Simulation summary

| compound | symmetry | system | theory | remark | result | lab value |
|---|---|---|---|---|---|---|
| fluorite-type CoSi2 | - | (3 1 1) facet, d_slab = 8.0 Å | DFT-PBEsol | - | mean nearest-neighbor separation 2.277 Å; distance between the top and bottom atomic planes of the slab 7.041 Å; minimum atomic pair distance r_min 2.259 Å | - |
| InGa4As3Sb2 | Imm2 | (010) surface, 6.4 Å film | DFT-PBE | - | work function φ 4.5 eV | - |
| tetragonal LiCoAs | No. 129 | - | DFT-PBEsol | - | average volume per atom 14 Å3/atom | - |
| Ga6SeS5 | - | nanosheet | DFT (LDA) | doubtful | ionization energy 5.9 eV | - |
| PbSi3C3Sn | - | nanosheet | PBE+D3 | doubtful | N(E) within ~0.4 eV of EF 0.213 states/eV per atom | - |
| rhombohedral Li2SbNbO6 | No. 148 | - | HSE06@PBE | - | theoretical band gap 4.4 eV | - |
| orthorhombic PtNiGe2 | No. 31 | (0 1 0) facet, d_slab = 11.2 Å | PW91 | doubtful: it includes the strain energy of another functional's geometry | surface energy 1.4 J/m2 | - |
| Y2InN3 | I4/mmm | neutral Y-on-In antisite, 30-atom cell, from the pure elements | RPBE | doubtful: it includes the strain energy of another functional's geometry | formation enthalpy -3.9 eV | - |
| alpha-Bi2Pd | No. 12 | (0 0 1) facet, d_slab = 22.4 Å | DFT-r2SCAN | doubtful: it includes the strain energy of another functional's geometry | surface energy 0.4 J/m2 | - |
| rhombohedral YLuAl2O6 | No. 155 | - | DFT-PBE | - | average volume per atom 10 Å3/atom | - |
| rock-salt AgCl | - | (0 0 1) facet, d_slab = 8.4 Å | HSE06@PBE | - | ionization energy 6.7 eV | AgCl (Fm-3m): ionisation energy = 6 eV (photoemission threshold) |
| orthorhombic ZrTe5 | No. 63 | nanosheet, 2 layers thick | PET-OMat-S+D3(BJ) (machine-learned potential) | - | cleaving energy 0.4 J/m2 | - |
| Al5In3Ga4Te2Se10 | - | sheet | PET-OMat-S (machine-learned potential) | - | E_mix (reference: In4Ga2TeSe5 and Al4Ga2TeSe5 sheets of the same type) -0.974 meV atom⁻¹ | - |
| hexagonal In2AlGaO6 | No. 187 | neutral V_In defect, 30-atom supercell, elemental reference states | DFT-PBEsol | - | formation enthalpy 8.9 eV | - |
| LuSc2N3 | Immm | (010) surface, 9.2 Å film | DFT-PBEsol | doubtful: it includes the strain energy of another functional's geometry | surface energy 1.3 J/m2 | - |
| A15 Nb3Pt | No. 223 | neutral V_Nb defect, calculated in a cell of 32 atoms | DFT-r2SCAN | - | N(E) within ~0.4 eV of EF 0.926 states/eV per atom | - |